Calculated properties

- Ga vacancy near the Al2SiO5/GaN(0001) interface, GaN side of interface 2, the N-face (000-1) of GaN facing Al2SiO5, 1.5 Å in, 4 N neighbours: HSE06 hybrid DFT (remark: one site in one model; not converged with the cell's size; this method missed its lab check; includes rebonding) vertical charge transition level above the GaN VBM (charge -2 → -3) 4.14 eV, structural relaxation energy after vertical charging, q = -2 to q = -3 1.16 eV, vertical charge transition level above the GaN VBM (charge -3 → -2) 1.96 eV, structural relaxation energy after vertical charging, q = -3 to q = -2 1.02 eV, ΔQ = (Σ mi ΔR_i²)^½ between charge states -2 and -3 2.5 amu^½ Å
- near-interface Ga vacancy, SiO2 on the polar faces of GaN, GaN side of interface 2, the N-face (000-1) of GaN facing SiO2, 3.9 Å in, 4 N neighbours: HSE06 hybrid DFT (remark: one site in one model; this method missed its lab check) vertical charge transition level above the GaN VBM (charge 0 → -1) 1.90 eV, structural relaxation energy after vertical charging, q = 0 to q = -1 0.59 eV, vertical charge transition level above the GaN VBM (charge -1 → 0) 0.81 eV, structural relaxation energy after vertical charging, q = -1 to q = 0 0.50 eV, ΔQ = (Σ mi ΔR_i²)^½ between charge states 0 and -1 2.8 amu^½ Å
- N vacancy near the interface of a Si3N4 layer on the polar faces of GaN, 2.2 Å inside the a-Si3N4 layer, measured from interface 2 with the N-face (000-1) of GaN, site bonded to 3 Si atoms: HSE06 hybrid DFT (remark: one site in one model; a metastable level; its rebonding leaves an atom further out short of a bond; not converged with the cell's size; this method missed its lab check; includes rebonding) vertical charge transition level above the GaN VBM (charge +2 → +1) 2.53 eV, structural relaxation energy after vertical charging, q = +2 to q = +1 1.40 eV, ΔQ = (Σ mi ΔR_i²)^½ between charge states +2 and +1 2.4 amu^½ Å